Computed values

Q: What does rev-vdW-DF2 give for sudovikovite (PtSe2) (remark: doubtful: the average over energy may be far from the value at the Fermi level itself, and can even change the other way)?
A: The DOS near EF (about ±0.4 eV) is 0.300 states/eV per atom.

Task: estimate the DFT-PBE result for the (100) surface of LaFePtSi2 (I-4m2) (6.1 Å film) (remark: doubtful).
Answer: electron work function 3.89 eV

Task: estimate the optB88-vdW result for a sheet of BiSbSeTe2 (P2/m) (2-layer).
Answer: mh* (harmonic average over directions) 0.334 m0

Task: estimate the r2SCAN+D3(BJ) result for PdPtSTe (R3m).
Answer: mean atomic volume 19.8 A^3/atom

Task: estimate the DFT-PBE result for ScSi4V (F222).
Answer: DOS near EF (about ±0.2 eV) 0.421 states/eV per atom

Task: estimate the PET-OMat-S (machine-learned potential) result for a marcasite FeTe2(010) slab (Pnnm) (d_slab = 9.2 Å).
Answer: specific surface energy 0.67 J/m²

Q: What does DFT (r2SCAN) give for a TiW(010) slab (Cmmm) (d_slab = 9.0 Å)?
A: The specific surface energy is 2.62 J/m².

Task: estimate the revPBE+D3(BJ) result for ordered Al0.75In0.25Sb0.75As0.25 (R3m) (remark: doubtful: it includes the strain energy of another functional's geometry).
Answer: energy of mixing ΔE_mix (reference states: In4Sb3As and Al4Sb3As, both in space group P-43m) 7.345 meV atom⁻¹

Q: What does DFT-PBE give for a B2 TiZn(110) slab (Pm-3m) (d_slab = 4.4 Å) (remark: doubtful: it includes the strain energy of another functional's geometry)?
A: The specific surface energy is 2.02 J/m².

Task: estimate the DFT-PBEsol result for a Se substitutional on P in Ca2Cl3PSn (P4/mmm) (substituted fraction x = 1/4).
Answer: a-axis lattice constant 5.745 Å, lattice parameter c 5.642 Å, average distance from the dopant site to its 6 nearest neighbors 2.962 Å and relative change in volume per atom 1.940 %

Q: What does DFT-PBE give for a Si4TaTi(110) slab (F222) (d_slab = 4.2 Å)?
A: The DOS near EF (about ±0.2 eV) is 0.699 states/eV per atom.

Task: estimate the hybrid DFT (HSE06) result for a (010) film of InN3ScY (~7 Å thick, indexed on the ordered crystal's axes, outermost Y replaced by Ga).
Answer: conduction band minimum below the vacuum level 3.90 eV